First-principles data

[DFT-r2SCAN] low-density a-InGaZnO4 (ρ = 4.75 g/cm³), Zn atom (bonded to 4 O; 3.09 Å from the defect) at interstitial H (charge +1; as a hydroxyl; nearest metals In at 2.6 Å, In at 2.6 Å, Zn at 2.8 Å, In at 2.8 Å and Zn at 3.0 Å) (remark: not checked against measurements; a learned potential made the glass; without the cell's charged background, about 0.2 eV higher per unit of positive charge; with the core hole its sign may differ): ΔEB(Zn 1s, initial state) with respect to the pristine-film Zn average = -0.29 eV, defect-induced initial-state shift in the Zn 1s binding energy of the same atom = 0.16 eV